Simulation summary

GGA-PBEsol predicts that SrTiO3 (perovskite, 4 f.u. cell, 1 La in place of Sr, 1 Al in place of Ti) ((001) film, -2% biaxial misfit strain, most stable of the configurations tested, P2 phase, pseudocubic frame with a ≤ b, mechanically clamped single domain at 0 K) (remark: the same calculation in r2SCAN+rVV10 missed its lab check; for one orientation of the dopants; r2SCAN+rVV10 missed a lab check of how strain shifts anatase's soft mode; omits the quantum motion that keeps real SrTiO3 non-polar) has an electric-field-induced polarisation at 1 MV/cm along the softer of the two film-normal directions of 7.61 μC/cm2 and a stored energy density U (E = 1 MV/cm, out of plane, softer polarity) of 3.66 J/cm³.

LDA gives rutile TiO2 with 2 Al for Ti and 1 O vacancy in 8 formula units (lowest arrangement found, (101) film strained 50% of the way to the lattice of RuO2, space group P1, the ideal rutile cell's axes, single domain at 0 K and fixed strain) (remark: the same calculation in r2SCAN+rVV10 missed its lab check; r2SCAN+rVV10 missed a lab check of how strain shifts anatase's soft mode; undoped rutile TiO2 comes out much too soft) an electric-field-induced polarisation at 1 MV/cm along the softer of the two film-normal directions of 5.15 μC/cm2 and a stored energy density U (E = 1 MV/cm, out of plane, softer polarity) of 2.57 J/cm³.

r2SCAN+rVV10 with PBEsol's Born charges and ε∞ gives perovskite-type SrTiO3 ((110) film at -2% biaxial strain, space group Imm2, pseudocubic axes a ≤ b, single domain at 0 K and fixed strain) (remark: this method missed its lab check; functionals disagree on whether it's polar; seems to include a switch that may be irreversible; the cell is polar, so this may be a frozen ferroelectric's response; r2SCAN+rVV10 missed a lab check of how strain shifts anatase's soft mode; omits the quantum motion that keeps real SrTiO3 non-polar) an electric-field-induced polarisation at 1 MV/cm along the softer of the two film-normal directions of 27.22 μC/cm2 and a stored energy density U (E = 1 MV/cm, out of plane, softer polarity) of 5.87 J/cm³.

LDA predicts that perovskite PbTiO3 ((001) film at -2% biaxial strain, space group P4mm, pseudocubic axes a ≤ b, single domain at 0 K and fixed strain) (remark: the same calculation in r2SCAN+rVV10 missed its lab check; the cell is polar, so this may be a frozen ferroelectric's response; r2SCAN+rVV10 missed a lab check of how strain shifts anatase's soft mode) has an electric-field-induced polarisation at 1 MV/cm along the softer of the two film-normal directions of 2.65 μC/cm2 and a stored energy density U (E = 1 MV/cm, out of plane, softer polarity) of 1.36 J/cm³.

GGA-PBEsol gives a rutile cell of 8 TiO2 formula units in which zirconium replaces 1 of the titanium atoms ((110) film at -2% biaxial strain, space group Imm2, the ideal rutile cell's axes a ≤ b, single domain at 0 K and fixed strain) (remark: the same calculation in r2SCAN+rVV10 missed its lab check; for one orientation of the dopants; the field probably drives it into or near another form; r2SCAN+rVV10 missed a lab check of how strain shifts anatase's soft mode; undoped rutile TiO2 comes out much too soft) an electric-field-induced polarisation at 1 MV/cm along the softer of the two film-normal directions of 26.24 μC/cm2 and a stored energy density U (E = 1 MV/cm, out of plane, softer polarity) of 12.64 J/cm³.

LDA predicts that rutile-phase TiO2 containing 2 Al in place of Ti and 1 vacant O site per 16 formula units (lowest-energy ordering found, (110) film commensurate with its RuO2 substrate, monoclinic Cm, ideal rutile axes chosen so that a ≤ b, single domain, mechanically clamped response at 0 K) (remark: the same calculation in r2SCAN+rVV10 missed its lab check; the rutile cell can't hold a distortion that may lower it; for one orientation of the dopants; the cell is polar, so this may be a frozen ferroelectric's response; r2SCAN+rVV10 missed a lab check of how strain shifts anatase's soft mode; undoped rutile TiO2 comes out much too soft) has an electric-field-induced polarisation at 1 MV/cm along the softer of the two film-normal directions of 5.49 μC/cm2 and a stored energy density U (E = 1 MV/cm, out of plane, softer polarity) of 2.76 J/cm³.

r2SCAN+rVV10 with PBEsol's Born charges and ε∞ predicts that perovskite SrTiO3 with 1 Hf for Ti in 4 formula units ((110) film clamped to the lattice of SrRuO3, space group P1, pseudocubic axes a ≤ b, single domain at 0 K and fixed strain) (remark: this method missed its lab check; for one orientation of the dopants; seems to include a switch that may be irreversible; the cell is polar, so this may be a frozen ferroelectric's response; r2SCAN+rVV10 missed a lab check of how strain shifts anatase's soft mode; omits the quantum motion that keeps real SrTiO3 non-polar) has an electric-field-induced polarisation at 1 MV/cm along the softer of the two film-normal directions of 18.96 μC/cm2 and a stored energy density U (E = 1 MV/cm, out of plane, softer polarity) of 3.47 J/cm³.

r2SCAN+rVV10 with PBEsol's Born charges and ε∞ predicts that rutile-phase TiO2 containing 2 Ga in place of Ti and 1 vacant O site per 8 formula units (lowest-energy configuration found, (110) film under +2% biaxial strain, space group P1, ideal rutile axes with a ≤ b, single domain, constant strain, 0 K) (remark: this method missed its lab check; for one orientation of the dopants; the cell is polar, so this may be a frozen ferroelectric's response; r2SCAN+rVV10 missed a lab check of how strain shifts anatase's soft mode; undoped rutile TiO2 comes out much too soft) has an electric-field-induced polarisation at 1 MV/cm along the softer of the two film-normal directions of 4.69 μC/cm2 and a stored energy density U (E = 1 MV/cm, out of plane, softer polarity) of 2.35 J/cm³.

r2SCAN+rVV10 with PBEsol's Born charges and ε∞ gives rutile-phase TiO2 containing 2 Al in place of Ti and 1 vacant O site per 8 formula units (single-domain (100) film held at -1% biaxial strain, 0 K, fixed cell, most favorable configuration found, space group P1, ideal rutile coordinate system) (remark: this method missed its lab check; r2SCAN+rVV10 missed a lab check of how strain shifts anatase's soft mode; undoped rutile TiO2 comes out much too soft) an electric-field-induced polarisation at 1 MV/cm along the softer of the two film-normal directions of 2.71 μC/cm2 and a stored energy density U (E = 1 MV/cm, out of plane, softer polarity) of 1.38 J/cm³.

LDA predicts that rutile-phase TiO2 containing 2 Al in place of Ti and 1 vacant O site per 16 formula units (lowest arrangement found, (101) film at 0% biaxial strain, space group Fmm2, the ideal rutile cell's axes, single domain at 0 K and fixed strain) (remark: the same calculation in r2SCAN+rVV10 missed its lab check; functionals give different space groups; for one orientation of the dopants; the cell is polar, so this may be a frozen ferroelectric's response; r2SCAN+rVV10 missed a lab check of how strain shifts anatase's soft mode; undoped rutile TiO2 comes out much too soft) has an electric-field-induced polarisation at 1 MV/cm along the softer of the two film-normal directions of 15.54 μC/cm2 and a stored energy density U (E = 1 MV/cm, out of plane, softer polarity) of 6.13 J/cm³.

LDA predicts that Ba-doped SrTiO3 perovskite (1 Ba replacing Sr per 4 f.u.) ((001) film at -2% biaxial strain, space group Cmm2, pseudocubic axes a ≤ b, single domain at 0 K and fixed strain) (remark: the same calculation in r2SCAN+rVV10 missed its lab check; for one orientation of the dopants; the cell is polar, so this may be a frozen ferroelectric's response; r2SCAN+rVV10 missed a lab check of how strain shifts anatase's soft mode; omits the quantum motion that keeps real SrTiO3 non-polar) has an electric-field-induced polarisation at 1 MV/cm along the softer of the two film-normal directions of 6.44 μC/cm2 and a stored energy density U (E = 1 MV/cm, out of plane, softer polarity) of 3.51 J/cm³.

LDA gives Ba-doped SrTiO3 perovskite (4 Ba replacing Sr per 8 f.u.) (one quasi-random cell, (001) film clamped to the lattice of LaNiO3, space group P42mc, pseudocubic axes a ≤ b, single domain at 0 K and fixed strain) (remark: the same calculation in r2SCAN+rVV10 missed its lab check; functionals give different forms of the perovskite cell; for one orientation of the dopants; the cell is polar, so this may be a frozen ferroelectric's response; r2SCAN+rVV10 missed a lab check of how strain shifts anatase's soft mode; omits the quantum motion that keeps real SrTiO3 non-polar) an electric-field-induced polarisation at 1 MV/cm along the softer of the two film-normal directions of 1.84 μC/cm2 and a stored energy density U (E = 1 MV/cm, out of plane, softer polarity) of 0.93 J/cm³.